Within AM05, PdNi2Ga (space group #123) (biaxial ε_∥ = -0.8%, (110) plane) is found to have a V/N of 12.0 Å³/atom.
Within AFQMC, ZnGaAsS (space group #160) is found to have a cohesive energy of 3.273 eV/atom.